Calculated properties

Task: estimate the r²SCAN result for rhombohedral PbNb2O6 (R3m, rhombohedral).
Answer: mean electron effective mass 8.10 electron masses